Crystal	Space group	Case	Method	Remark	Result
gas-phase dissociative electron attachment e⁻ + AuMe(C2H4) → AuMe⁻ + C2H4	-	-	CCSD(T)//ωB97X-D3(BJ)	not checked against measurements	reaction threshold energy from thermochemistry at 0 K 0.54 eV
polar Pca2₁ HfO2 containing Ca on 3.12% of cation sites together with compensating O-site vacancies on 1.56% of O sites	-	(001) film, +2% biaxial strain, Hf31CaO63 SQS cell, homogeneous polarization switching via the tetragonal phase	r2SCAN+rVV10	the tetragonal structure is no minimum here, so the path may pass by others	VTS per cation 34.34 Å3; calculated E_gap (at the transition state) 4.41 eV
SiHMe3 adsorbed on bare amorphous InGaZnO4	-	coverage 0.86 per nm², intact	r2SCAN+rVV10	one small patch, and a learned potential made the glass; at best metastable, as a reacted form is lower in r2SCAN+rVV10	Bader charge on the adsorbate (net, positive for electron loss) 0.13 e; shift in the local vacuum level above the surface upon adsorption -0.90 eV
dissociation of adsorbed Si2Cl6 into 2 adsorbed SiCl3 on the Si-terminated CoSi2(111) surface	-	-	r2SCAN+rVV10//rev-vdW-DF2	the same calculation in rev-vdW-DF2 missed its lab check; only an estimate, as no saddle converged	barrier height from the adsorbed reactant to the transition state 1.80 eV; transition-state level on the energy profile, with the gas-phase reactant as zero 1.29 eV
4H-CSi	-	Mo in an interstitial position, ground-state configuration in each charge state	DFT (r2SCAN)	not checked against measurements	relaxation volume of the defect with charge 0 14.7 Å3; slope of the defect formation energy versus biaxial strain in the (001) plane (tensile positive) for charge state 0 -535 meV/%; strain derivative of the defect formation energy under uniaxial tension along [100], charge state 0 -214 meV/%
CMo2	Pbcn, no. 60	W diffusion via vacancies, Mo-site substitution plus Mo vacancy, a < c < b cell convention, element-rich limits at the elemental phases or spontaneous vacancy onset, ignoring other compounds	DFT (r2SCAN)	this method missed its lab check; diffusion in real samples may be far faster	Ea for diffusion, equilibrium cv, Mo-rich 5.18 eV; Ea for diffusion, equilibrium cv, C-rich 4.92 eV
Al	Fm-3m	under a constant hydrostatic tension of 2 GPa, in shear on (111) along [11-2], other stresses relaxed, stress and strain counted from the hydrostatic state	DFT (r2SCAN)	past the first instability in r2SCAN	shortest Al–Al bond length at peak stress among bonds present in the unstrained crystal 2.8 Å; d_max(Al–Al) at peak stress over the neighbour pairs of the undeformed lattice 3.17 Å
Sc5Rh2In4	Pbam	r2SCAN structure, axes c < a < b	r2SCAN with spin–orbit coupling + Boltzmann transport with a constant mean free path	the same calculation in r2SCAN missed its lab check; a component's sign depends on the scattering that is assumed; so anisotropic that a polycrystal's value can lie far from the mean	low-field ordinary Hall constant at 295 K for a field applied along the a direction (positive if hole-like) 0.454 ×10⁻¹⁰ m³/C; ordinary low-field Hall coefficient RH for B ∥ b at 295 K (negative for electrons) 1.31 ×10⁻¹⁰ m³/C; 295 K low-field ordinary Hall coefficient (B along c, electrons negative, holes positive) -5.91 ×10⁻¹⁰ m³/C; direction-averaged initial slope dρ_H/dB of the ordinary Hall resistivity at 295 K (negative if electron-like) -1.38 ×10⁻¹⁰ m³/C
Cu(111) (clean surface)	-	intact adsorbed GeF4, at a coverage of 1.14/nm²	r2SCAN on r2SCAN+rVV10 geometries	at best metastable, as a reacted form is lower	post-adsorption work function φ 6.23 eV
B-doped wurtzite Ga0.75Sc0.25N with B on 12.5% of cation sites	-	stress-free, single Ga30Sc12B6N48 special quasirandom structure, collective polarization reversal through the hexagonal-BN-like intermediate	r2SCAN+rVV10	-	VTS per cation 22.50 Å3; lattice parameter ratio c/a of the transition-state structure 1.447; calculated E_gap (at the transition state) 2.08 eV
Ru(0001) (clean surface)	-	C atom (bonded to 3 H and C; one of 3 alike) of intact adsorbed NEt3, at a coverage of 0.99/nm²	r2SCAN ΔSCF on r2SCAN+rVV10 geometries	not checked against measurements; the hole is probably overscreened in this small cell; a charge-transfer final state, so the main line may lie higher	core-level C 1s binding-energy shift (relative to C bonded to 3 H and C in gaseous NEt3, after adding the adsorbate-free surface's work function) 0.27 eV; final-state (screening) part of the C 1s shift (relative to C bonded to 3 H and C in gaseous NEt3, after adding the adsorbate-free surface's work function) -1.70 eV
wurtzite AlN with 16.7% Mg and 8.33% Ta on the cation sublattice	-	-1% biaxially strained (0001) film, disorder represented by a single Al36Mg8Ta4N48 SQS, concerted polarization flip through the flat-layered hexagonal structure	r2SCAN+rVV10	-	VTS per cation 19.24 Å3; lattice parameter ratio c/a of the transition-state structure 1.424; calculated E_gap (at the transition state) 0.76 eV